We ran r²SCAN+rVV10 on Pu2ScNa3Se6 in C2/m, #12 and found that its average QTAIM atomic volume of Na is 9.5 Å^3, its average QTAIM atomic volume of Sc is 11.1 Å^3, its average QTAIM atomic volume of Pu is 21.3 Å^3 and its average QTAIM atomic volume of Se is 36.6 Å^3.
We ran r2SCAN on Ca3Pd3TlPb2 in Amm2 and found that its average QTAIM atomic volume of Ca is 14.1 Å^3, its average QTAIM atomic volume of Pd is 26.5 Å^3, its average QTAIM atomic volume of Tl is 28.8 Å^3 and its average QTAIM atomic volume of Pb is 29.5 Å^3.
We ran r²SCAN+rVV10 on Ni2Pr2I in Cmcm, #63 and found that its average QTAIM atomic volume of Pr is 23.2 Å^3, its average QTAIM atomic volume of Ni is 18.7 Å^3 and its average QTAIM atomic volume of I is 40.7 Å^3.
We ran r²SCAN+rVV10 on NpCs5Se6 in C2/m, #12 and found that its average QTAIM atomic volume of Cs is 40.9 Å^3, its average QTAIM atomic volume of Np is 18.9 Å^3 and its average QTAIM atomic volume of Se is 42.2 Å^3.
When Zr2MoGa2 in P4/mbm is calculated with r2SCAN, the average QTAIM atomic volume of Zr is 14.8 Å^3, the average QTAIM atomic volume of Mo is 22.4 Å^3 and the average QTAIM atomic volume of Ga is 19.2 Å^3.
We ran r2SCAN on GaPdAu2 in Fmmm, #69 and found that its average QTAIM atomic volume of Au is 18.8 Å^3, its average QTAIM atomic volume of Pd is 15.8 Å^3 and its average QTAIM atomic volume of Ga is 11.8 Å^3.
We ran r2SCAN on V2Cu3Ga8 in I-43d and found that its average QTAIM atomic volume of V is 10.9 Å^3, its average QTAIM atomic volume of Cu is 13.5 Å^3 and its average QTAIM atomic volume of Ga is 17.2 Å^3.
We ran r2SCAN on K2AsHF6 in P1, #1 and found that its average QTAIM atomic volume of K is 20.1 Å^3, its average QTAIM atomic volume of As is 13.9 Å^3, its average QTAIM atomic volume of H is 0.9 Å^3 and its average QTAIM atomic volume of F is 16.9 Å^3.
We ran r2SCAN on RhMgF6 in R-3, #148 and found that its average QTAIM atomic volume of Mg is 4.5 Å^3, its average QTAIM atomic volume of Rh is 10.3 Å^3 and its average QTAIM atomic volume of F is 13.8 Å^3.
When Co5TiSc2Si2 in P4/mbm, #127 is calculated with r2SCAN, the average QTAIM atomic volume of Sc is 10.3 Å^3, the average QTAIM atomic volume of Ti is 10.2 Å^3, the average QTAIM atomic volume of Co is 15.6 Å^3 and the average QTAIM atomic volume of Si is 12.5 Å^3.
We ran r2SCAN on Sc2SrF8 in C2/m, #12 and found that its average QTAIM atomic volume of Sr is 15.7 Å^3, its average QTAIM atomic volume of Sc is 8.0 Å^3 and its average QTAIM atomic volume of F is 11.9 Å^3.
We ran r2SCAN on CaSiN2 in Cmce, #64 and found that its average QTAIM atomic volume of Ca is 12.7 Å^3, its average QTAIM atomic volume of Si is 3.3 Å^3 and its average QTAIM atomic volume of N is 17.1 Å^3.
When AlCuSc3 in Cmcm, #63 is calculated with r2SCAN, the average QTAIM atomic volume of Sc is 14.6 Å^3, the average QTAIM atomic volume of Cu is 24.2 Å^3 and the average QTAIM atomic volume of Al is 28.8 Å^3.
When SnF2 in C2/m is calculated with r²SCAN+rVV10, the average QTAIM atomic volume of Sn is 22.1 Å^3 and the average QTAIM atomic volume of F is 14.9 Å^3.
We ran r2SCAN on Nb5V5Si6 in Pm and found that its average QTAIM atomic volume of Nb is 15.3 Å^3, its average QTAIM atomic volume of V is 10.5 Å^3 and its average QTAIM atomic volume of Si is 17.0 Å^3.
We ran r²SCAN+U on PuLi2NaCl6 in R3, #146 and found that its average QTAIM atomic volume of Na is 9.4 Å^3, its average QTAIM atomic volume of Li is 3.8 Å^3, its average QTAIM atomic volume of Pu is 20.8 Å^3 and its average QTAIM atomic volume of Cl is 33.0 Å^3.
We ran r2SCAN on ReCuSr2N4 in P2_1/m, #11 and found that its average QTAIM atomic volume of Sr is 17.1 Å^3, its average QTAIM atomic volume of Cu is 13.7 Å^3, its average QTAIM atomic volume of Re is 12.3 Å^3 and its average QTAIM atomic volume of N is 15.6 Å^3.
When InMn4C2As in P-6m2, #187 is calculated with r2SCAN, the average QTAIM atomic volume of Mn is 9.7 Å^3, the average QTAIM atomic volume of In is 20.5 Å^3, the average QTAIM atomic volume of C is 10.2 Å^3 and the average QTAIM atomic volume of As is 17.2 Å^3.
We ran r²SCAN+rVV10 on TaNpRb2S6 in R-3m, #166 and found that its average QTAIM atomic volume of Rb is 27.3 Å^3, its average QTAIM atomic volume of Np is 17.8 Å^3, its average QTAIM atomic volume of Ta is 11.8 Å^3 and its average QTAIM atomic volume of S is 30.1 Å^3.
We ran r2SCAN on monoclinic MoGd2O6 and found that its average QTAIM atomic volume of Gd is 14.2 Å^3, its average QTAIM atomic volume of Mo is 9.4 Å^3 and its average QTAIM atomic volume of O is 13.5 Å^3.
When AlIn4CuSe8 in P-42m, #111 is calculated with r²SCAN+rVV10, the average QTAIM atomic volume of Cu is 15.5 Å^3, the average QTAIM atomic volume of In is 21.0 Å^3, the average QTAIM atomic volume of Al is 6.5 Å^3 and the average QTAIM atomic volume of Se is 33.7 Å^3.
We ran r²SCAN+rVV10 on Tl4Ce3MnSe8 in R-3m and found that its average QTAIM atomic volume of Tl is 31.0 Å^3, its average QTAIM atomic volume of Ce is 20.5 Å^3, its average QTAIM atomic volume of Mn is 13.8 Å^3 and its average QTAIM atomic volume of Se is 33.4 Å^3.
When beta-NbH is calculated with r2SCAN, the average QTAIM atomic volume of Nb is 16.0 Å^3 and the average QTAIM atomic volume of H is 4.8 Å^3.
When MgZrRhPd in F-43m is calculated with r2SCAN, the average QTAIM atomic volume of Mg is 5.5 Å^3, the average QTAIM atomic volume of Zr is 13.4 Å^3, the average QTAIM atomic volume of Rh is 24.8 Å^3 and the average QTAIM atomic volume of Pd is 23.2 Å^3.